First-principles data

## YMnAl [Imma], (211) surface
r2SCAN meta-GGA results
work function Φ: 3.68 eV